Computed values

Within DFT (LDA), ScHf3C2S2 (P3m1) is found to have a computed electronic band gap of 0.00 eV. Within GFN1-xTB (tight binding), B2NP (P3m1) is found to have a computed electronic band gap of 1.18 eV.